Computed values

Task: estimate the DFT (PBEsol) result for orthorhombic Li₄CuNCl₂ (space group Immm).
Answer: calculated energy gap 1.10 eV

Q: What does DFT (r2SCAN) give for Ta substituting for Ti in L12 TiPd3 (space group Pm-3m) (1 in 8)?
A: The ΔE_sub is 1.20 eV.

Task: estimate the TM result for orthorhombic Sr₂AlInBi₄ (space group Pmma).
Answer: DOS within ~0.4 eV of EF 0.475 states/eV per atom

Q: What does hybrid DFT (HSE06) give for a (110)-cut slab of Cs₂RbScF₆ (~13 Å thick, indexed on the ordered crystal's axes, outermost F replaced by H)?
A: The calculated energy gap is 4.02 eV.

Q: What does DFT-LDA give for D019 Mn₃Ga (remark: not the ground state)?
A: The DOS within ~0.4 eV of EF is 1.255 states/eV per atom, the near-EF spin polarization is -4.40 % and the highest spin magnetic moment among all atomic sites is 2.920 μ_B.
As measured, it has an ordered moment of 2.4 μB (D0_19, for Mn).

Task: estimate the hybrid DFT (HSE06) result for the (100) surface of Ca4PbTe5 (space group I4/mmm) (9.0 Å film).
Answer: calculated energy gap 1.90 eV

Task: estimate the DFT (r2SCAN) result for the Na_Nb defect (12-fold site) in tetragonal Nb₅Te₄ (space group I4/m) (site fraction 1/15).
Answer: unit-cell parameter a 10.36 Å, cell length c 3.725 Å, average of the 12 shortest interatomic distances from the doping site 3.081 Å and relative variation of the volume per atom 0.065 %

Q: What does EV93 give for the (010) surface of CsCNSe (space group Pnma) (12.7 Å film)?
A: The electron affinity is 1.28 eV.

Task: estimate the DFT (r2SCAN) result for the rhombohedral MoPd₃(11-20) surface (space group R-3m) (4.1-Å-thick slab).
Answer: specific surface energy 1.96 J/m^2

Q: What does hybrid DFT (HSE06) give for monoclinic Mg₃Se₂S (space group Pm)?
A: The mh* (harmonic average over directions) is 0.652 m0 and the ΔH_mix relative to MgSe (R3m) and MgS (R3m) is 6.093 meV/atom.

Q: What does DFT (r2SCAN) give for triclinic Sc₇Ga₅Ge₆O₃₀ (space group P1)?
A: The electron band mass is 0.42 m0.

Task: estimate the DFT-LDA result for the Ta_W defect in cubic ScWF₆ (space group Fm-3m) (site fraction 1/4) (remark: doubtful: a missing or small moment may come from starting with too little spin, or none).
Answer: DOS within ~0.4 eV of EF 0.873 states/eV per atom